Simulation summary

formula; space group; case; functional; remark; result
BeCd₃S₄; P4̄3m; -; DFT (r2SCAN); signs depend on the cell's orientation; ionic Pockels coefficient r41 -0.88 pm/V
Ca₃InN₃; Cmcm; -; DFT (r2SCAN); -; "RMS atomic displacement (N, a axis, 298 K) 0.084 Å; b-axis RMS displacement of N at 298 K 0.090 Å; rms vibrational amplitude of nitrogen in the c direction at 298 K 0.092 Å"
Hf3Pd4Sb4; I-42m; -; DFT (r2SCAN); without LO-TO splitting; highest optical phonon frequency at Γ 204 cm^-1
Lu₂O₅Zr; Cmcm; hole carriers; r2SCAN with spin–orbit coupling; -; "Seebeck coefficient (1e+18 cm⁻³ doping, 900 K) 791 μV/K; Seebeck coefficient (1e+19 cm⁻³ doping, 900 K) 593 μV/K; Seebeck coefficient (1e+20 cm⁻³ doping, 900 K) 394 μV/K; Seebeck coefficient (1e+21 cm⁻³ doping, 900 K) 200 μV/K"
InRh₃Se₂Sn; R3̄m; -; DFT (r2SCAN); -; E_f -0.49 eV per atom
HoZn3; Pnma; -; DFT (r2SCAN); -; "plasma energy ħω_p along a 3.8 eV; plasma frequency along the b axis 4.3 eV; plasma energy along the c axis 3.2 eV"
CaCoSi; P4/nmm; -; DFT (r2SCAN); -; "EPC constant λ 0.27; relative contribution of the three lowest phonon branches to λ 46 %; superconducting transition temperature 0.00 K; superconducting Tc from anisotropic theory 0.00 K; electronic specific heat coefficient γ including electron-phonon enhancement 4.0 mJ/(K² mol of formula units); density of states at the Fermi level for both spins 0.44 per eV per atom"
AsMg₂N₃; Cmc2₁; -; DFT (r2SCAN); -; "ω_max 915 cm^-1; maximum longitudinal phonon frequency at the Gamma point 915 cm^-1; phonon band center 441 cm^-1; Debye temperature from the mean lattice vibrational frequency 846 K; max. phononic bandgap width 47 cm^-1; energy of zero-point lattice vibrations 82.0 meV atom⁻¹"